Simulation summary

DFT-r2SCAN run on tetragonal AuO in No. 131 finished: cell volume per atom = 15.1 Å3/atom
r2SCAN+rVV10 run on orthorhombic ordered InOI₀.₅Cl₀.₅ in No. 25 finished: cell volume per atom = 21.8 Å3/atom
DFT-r2SCAN run on tetragonal Rb₂AgYF₆ in No. 87 finished: cell volume per atom = 18.4 Å3/atom
r2SCAN+D4 run on monoclinic Bi₃CdO₅I in No. 4 finished: cell volume per atom = 20.1 Å3/atom